Calculations on CaWO₄ (001) with a Ta (110) overlayer, lattice match 2 with r2SCAN+rVV10 yield a shortest distance across of 1.98 Å and an interface dipole of 1.09 eV.